Simulation summary

Compound & System & Method & Remark & Result \\
\hline
clean W(110) surface & reaction [C6H6N]* + HfCp2Me2 → Me* + [C6H6N]Hf(C5H5)2Me* (HfCp2Me2 = bis(cyclopentadienyl)dimethylhafnium) at a full inhibitor layer of aniline (bound by aniline → C6H6N* + ½ H2; 2.7 per nm²), 1.48 nm² of surface per supercell & optB88-vdW//r2SCAN+rVV10 & not checked against measurements; from a constrained structure, not a true saddle & TS energy relative to separated reactants -0.63 eV \\
clean (100) surface of TiN & reaction C2F3O2* → C2F3O* + O* at a full inhibitor layer of CF3COOH (bound by CF3COOH → C2O2F3* + ½ H2; 5.6 per nm²), 1.78 nm² of surface per supercell & transition-state theory on r2SCAN+rVV10 & this method missed its lab check on layers' densities and losses; with estimated vibrations & logarithmic forward prefactor log10(ν$_{f}$/s⁻¹) at 250 °C 13.2; log10(k$_{f}$/s⁻¹) at 250 °C -11.7 \\
native oxide of molybdenum, modeled as amorphous MoO$_{3}$ with 4.1 OH per nm² & HfCl4 adsorbed on a full inhibitor layer of ethanol (bound by EtOH + OH* → C2H5O* + H2O; 3.4 per nm²), 1.46 nm² of surface per supercell & transition-state theory on HSE06-D3(BJ)//r2SCAN+rVV10 & not checked against measurements; one patch of a glass that a learned potential made; with estimated vibrations & Arrhenius E$_{a}$ for molecular desorption at 250 °C 1.66 eV; log10[k$_{des}$,mol (s⁻¹)] at 150 °C -2.0; log10[k$_{des}$,mol (s⁻¹)] at 250 °C 1.8; log10[k$_{des}$,mol (s⁻¹)] at 350 °C 4.4 \\
a-HfO$_{2}$ (F coverage: 6.7 nm⁻²) & reaction F* + HfCl4 → Cl* + HfFCl3 at a full inhibitor layer of aniline (bound by aniline → aniline*; 3.3 per nm²), less one molecule per cell,, 1.19 nm² surface unit cell, gas-phase pressure of 10 Pa & transition-state theory on rev-vdW-DF2//r2SCAN+rVV10 & not checked against measurements; one patch of a glass that a learned potential made; the slab has a lower form; with estimated vibrations & lg(r$_{net}$ / s⁻¹) per site, competing pathways excluded, T = 150 °C 4.2; lg(r$_{net}$ / s⁻¹) per site, competing pathways excluded, T = 250 °C 4.1; lg(r$_{net}$ / s⁻¹) per site, competing pathways excluded, T = 350 °C 4.1 \\
clean Cu(100) surface & reaction Ru(tmm)(CO)3 → Ru(tmm)(CO)2* + CO* (Ru(tmm)(CO)3 = tricarbonyl(trimethylenemethane)ruthenium) at a full inhibitor layer of aniline (bound by aniline → C6H6N* + ½ H2; 3.9 per nm²), 1.01 nm² surface unit cell, gas-phase pressure of 10 Pa & transition-state theory on r2SCAN+rVV10 & not checked against measurements; a surface atom is drawn up, over an unknown barrier; from a constrained structure, not a true saddle; with estimated vibrations & Arrhenius activation energy for reaction from the adsorbed state (250 °C) 2.56 eV; log10 of the pre-exponential factor for the reaction from the adsorbed state in s⁻¹ at 250 °C 12.8; decadic logarithm of the rate coefficient in s⁻¹ for reaction out of the adsorbed state at 250 °C -11.9; log k$_{b}$ (base 10, backward reaction, s⁻¹) at 250 °C 11.2; base-10 logarithm of the per-site forward rate in s⁻¹ at 250 °C, assuming no reverse reaction -20.3 \\
a-Al$_{2}$O$_{3}$ (7.2 OH/nm²) & reaction MoCl5 → MoCl4* + Cl* at a full inhibitor layer of FC6H4NH2 (bound by FC6H4NH2 + OH* → C6H5NF* + H2O; 3.6 per nm²), 1.11 nm² surface unit cell, gas-phase pressure of 10 Pa & transition-state theory on r2SCAN+rVV10 & not checked against measurements; an unconfirmed saddle; one patch of a glass that a learned potential made; the adsorbed precursor is ionized, so this holds only at about one per cell; the product can fall back, so it assumes a further step that takes 1 s; the slab has a lower form; with estimated vibrations & lg(r$_{net}$ / s⁻¹) per site, competing pathways excluded, T = 250 °C -13.2; lg(r$_{net}$ / s⁻¹) per site, competing pathways excluded, T = 400 °C -13.3; lg(r$_{net}$ / s⁻¹) per site, competing pathways excluded, T = 550 °C -13.4 \\
unpassivated, adsorbate-free p(2x2) Si$_{0.5}$Ge$_{0.5}$(100) with buckled surface dimers & reaction Si3H8 → Si2H5* + SiH3*, 1.22 nm² surface unit cell, gas-phase pressure of 10 Pa & transition-state theory on optB88-vdW//r2SCAN+rVV10 & r2SCAN+rVV10 missed its lab check on sticking probabilities; a lower path may exist; one random arrangement of the alloy; with estimated vibrations & lg(r$_{net}$ / s⁻¹) per site, competing pathways excluded, T = 150 °C -0.3; lg(r$_{net}$ / s⁻¹) per site, competing pathways excluded, T = 250 °C -0.5; lg(r$_{net}$ / s⁻¹) per site, competing pathways excluded, T = 350 °C -0.6; lg(r$_{net}$ / s⁻¹) per site, competing pathways excluded, T = 450 °C -0.7 \\
clean Ru(0001) surface & H2 adsorbed on a full inhibitor layer of pivalic acid (bound by tBuCOOH → C5H9O2* + ½ H2; 3.8 per nm²), 1.57 nm² surface unit cell, gas-phase pressure of 10 Pa & transition-state theory on optB88-vdW//r2SCAN+rVV10 & r2SCAN+rVV10 missed its lab check on layers' densities and losses; a bond of the adsorbed molecule is much longer than in the gas & lg θ$_{eq}$ for molecular adsorption at 250 °C, with no reactions considered -6.4 \\